Computed values

Compound & Method & Shortest O–Ir bond length between adsorbate and surface [Å] & Internal O-C bond length of the adsorbate [Å] & d_C–C of the adsorbed species [Å] & Maximum C-F bond length within the adsorbate [Å] \\
\hline
CF3C(O)O adsorbed on Ir(100) & rev-vdW-DF2 & 2.09 & 1.26 & 1.55 & 1.35 \\